Calculated properties

Task: estimate the LDA result for a neutral Mg vacancy (4-fold site) in monoclinic Mg3CdSn2O8 [C2/m] (28-atom cell, μi = μi(pure element)) (remark: doubtful: it includes the strain energy of another functional's geometry).
Answer: formation enthalpy 8.67 eV

Q: What does r2SCAN+D3(BJ)-ATM give for a neutral Ti vacancy (site 2 of 2) in Hf3Zr3Ti2N8 [Cm] (48-atom cell, from the pure elements)?
A: The formation enthalpy is 2.37 eV.

Task: estimate the MACE-MPA-0 (machine-learned potential) result for orthorhombic Hf2Fe2Ir4Co3NiGa4 [Fmm2].
Answer: isotropic aggregate VS 2.179 km s⁻¹ and Debye temperature from elastic wave velocities 303.0 K

Task: estimate the r²SCAN result for tetragonal Ti3Sb (101) [I4/mcm] (film thickness 4.6 Å).
Answer: mean NN distance 2.665 Å, slab thickness between the outermost nuclei 3.229 Å and smallest interatomic separation 2.550 Å

Task: estimate the PET-OMAD-S (machine-learned potential) result for a neutral S vacancy in monoclinic Cd4SSe3 [C2/m] (32-atom cell, μi = μi(pure element)).
Answer: formation enthalpy 1.84 eV

Q: What does HSE give for orthorhombic Cd2HgTe3 [Imm2]?
A: The unit cell dimension a is 4.645 Å, the b-axis length is 13.92 Å, the c-axis lattice parameter is 6.558 Å, the ρ is 6.329 g/cm3, the mean NN distance is 2.841 Å and the smallest interatomic separation is 2.841 Å.

Q: What does GGA-PBEsol give for monoclinic Sc3GaN4 (010) [C2/m] (film thickness 7.8 Å)?
A: The surface energy is 2.72 J m-2.

Q: What does optB88-vdW give for orthorhombic perovskite ScVO3?
A: The largest local spin magnetic moment μ_spin is 1.762 μ_B.